Calculated properties

DFT (LDA) gives InGa3Se4 (space group Cm) a me* of 0.09 m_0.

optB88-vdW gives MgZn3Si4N8 (space group P1) a me* of 0.34 m_0.